Simulation summary

## rhombohedral ordered NaO₃I₀.₂₅Br₀.₇₅ (R3, no. 146)
HSE03 results
remark: doubtful: it includes the strain energy of another functional's geometry
enthalpy of mixing ΔH_mix from the P213 end members NaO₃Br and NaO₃I: 3.407 meV atom⁻¹